When Rh2ZnIn (P4/mmm) (biaxial ε∥ = -1%, (110) plane) is calculated with PET-OMat-S (machine-learned potential), the strain energy is 2.862 meV/atom and the mean in-plane stress σ∥ (positive = tensile) is -3.056 GPa.